Simulation summary

r2SCAN meta-GGA predicts that orthorhombic EuFe$_2$Al$_8$ (Pbam) has a ΔE$_f$ of -0.32 eV/atom.